DFT-PBE gives triclinic iron(II) pyroborate [P1̄, No. 2] a Fe spin moment of 3.37 Bohr magnetons.

r²SCAN+D4 predicts that szomolnokite (FeSO₄·H₂O) [C2/c, No. 15] has a Fe spin moment of 3.41 Bohr magnetons.